TlAgThSe3 (Cmcm) by r2SCAN+rVV10 => minimum Ag–Se interatomic distance 2.61 Å, minimum Th–Se interatomic distance 2.93 Å, minimum Tl–Se interatomic distance 3.27 Å